DFT results

Ce-substituted Pca2₁ Hf0.5Zr0.5O2, 3.12% of cation sites (mechanically free, single SQS configuration Zr16Hf15CeO64, uniform polarization flip, spacer layers turn polar and polar layers turn into spacers) was studied in GGA-PBEsol (remark: not checked against measurements; another path to the same state is lower), where its switching barrier equals 92.7 meV per formula unit.
Within GGA-PBEsol, wurtzite Zn0.67Mg0.33O with germanium substituted on 2.08% of cation sites and a compensating cation-vacancy concentration of 2.08% of cation sites (unstressed, one Zn30Mg16GeO48 SQS, +P to −P along the lowest unconstrained path located, 48 f.u. switched) (remark: not checked against measurements) is found to have a switching barrier of 39.8 meV per formula unit.
Within HSE06 on r2SCAN+rVV10 geometries, wurtzite AlN with Mg on 16.7% of the cation sites and Ta on 8.33% of the cation sites ((0001) film at -2% biaxial strain, one quasi-random Al36Mg8Ta4N48 cell, uniform polarization reversal through the layered hexagonal structure) (remark: not checked against measurements) is found to have a switching barrier of 474.6 meV per formula unit.
Within r²SCAN, wurtzite-type GaN containing 8.33 at.% substitutional arsenic on an anion basis (Ga48N44As4 cell at zero stress, most favorable ferroelectric switching path found without constraints in 48 formula units) (remark: not checked against measurements) is found to have a switching barrier of 113.0 meV per formula unit.
Within HSE06 on r2SCAN+rVV10 geometries, wz-GaN:Zn,Si with 16.7% Zn and 16.7% Si as percentages of all cation sites (stress-free, single Ga32Zn8Si8N48 special quasirandom structure, collective polarization reversal through the hexagonal-BN-like intermediate) (remark: not checked against measurements) is found to have a switching barrier of 484.3 meV per formula unit.
wurtzite-type AlN with scandium substituted on 33.3% of the cation sites ((0001) film, +3% biaxial strain, Al32Sc16N48 SQS cell, homogeneous polarization switching via the h-BN-like structure) was studied in r²SCAN (remark: not checked against measurements), where its switching barrier equals 76.2 meV per formula unit and its energy of the reversed state relative to the start, with the dopants left in place equals 1.2 meV per formula unit.
Within r2SCAN+rVV10, Gd-doped polar orthorhombic Hf0.5Zr0.5O2 (Pca2₁) with Gd on 6.25% of cation sites and charge-compensating vacancies on 1.56% of O sites (film orientation (111), biaxial strain -1%, one Hf15Zr15Gd2O63 SQS, switching path: uniform, polar ↔ spacer layer swap) (remark: not checked against measurements) is found to have a switching barrier of 49.5 meV per formula unit, an energy of the reversed state relative to the start, with the dopants left in place of 20.0 meV per formula unit, a spontaneous polarization (half the charge switched along c) of 51.1 μC/cm² and a spontaneous polarization (normal to the film) of 30.1 μC/cm².
Within LDA, wurtzite ZnO with a Mg cation site fraction of 50% and every dopant column along c fully occupied (σ = 0, Zn24Mg24O48 cell, uniform +P → layered hexagonal → −P switching) (remark: not checked against measurements) is found to have a switching barrier of 38.6 meV per formula unit and an energy of the reversed state relative to the start, with the dopants left in place of 0.0 meV per formula unit.